First-principles data

Task: estimate the LAK on r2SCAN geometries result for an O atom (bonded to 1 In, 1 Ga and 2 Zn at 1.88 to 2.39 Å) in amorphous phase of InGaZnO4 (270 K/ps quench) (quenched, defect-free, sample ID 5) (remark: such values missed their lab check; a learned potential made the glass).
Answer: ¹⁷O QCC (C_Q) -1.06 MHz